Task: estimate the r2SCAN+rVV10 result for an individual tungsten atom adsorbed on the (111) surface of platinum under an equibiaxial compressive strain of 1.5% (remark: the program warned about an electronic state).
Answer: energy change on swapping places with a surface atom -2.369 eV